Q: What does PBEsol, with HSE06's band energies give for zinc-blende BP (space group F-43m)?
A: The acoustic phonons' share of the holes' resistance, to the nearest 5% is 55 %, the momentum relaxation time of holes is 270 fs, the hole mobility from full matrix elements, along the best axis is 1100 cm²/(V s), the size of the Seebeck coefficient with 10¹⁸ holes per cm³, by that model is 440 μV/K, the holes' density-of-states mass on HSE06's bands is 0.92 mₑ and the weighted hole mobility, the mobility times the density-of-states mass to the power 3/2 is 940 cm²/(V s).